DFT results

an adlayer of SiCl on Si-terminated TiSi(210) (axes b < c < a), 0.97 nm² cell by rev-vdW-DF2 (remark: at best metastable in rev-vdW-DF2) -> work function at a coverage of 11.3 per nm² 5.43 eV, average Bader charge per adsorbate at a coverage of 11.3 nm⁻² -0.18 e
a free-standing (112) film of 8 cation layers cut from tetragonal (P42/nmc) HfO2, indexed on a 3.6 × 3.6 × 5.2 Å cell, with 1 NH3 taken up on each face per 36 Å² cell by r2SCAN on r2SCAN+rVV10 geometries (remark: not checked against measurements; it may have no barrier to the lower form; only metastable) -> surface energy (mean of both faces, relative to the crystal and free NH3 at 0 K) 1.01 J/m^2, E_rel w.r.t. monoclinic P21/c bulk and NH3(g) at 0 K 434.8 meV per cation, E_ads per NH3 on the clean slab (negative if exothermic) -1.864 eV
gas-phase DEA reaction SiF2Cl2 + e⁻ → SiF2Cl + Cl⁻ by r2SCAN-D4//ωB97X-D3(BJ) (remark: not checked against measurements) -> thermochemical reaction threshold ΔE(0 K) 1.24 eV
FeCp2 adsorbed on α-cristobalite SiO2(101) with 4.9 single silanols per nm², coverage 0.61 per nm², intact by r2SCAN+rVV10 -> surface preparation energy (distortion to the adsorption geometry) 0.20 eV, adsorbate contribution to the deformation energy 0.01 eV, interaction energy between the distorted adsorbate and distorted surface -0.91 eV, adsorption energy contribution from nonlocal vdW correlation -0.37 eV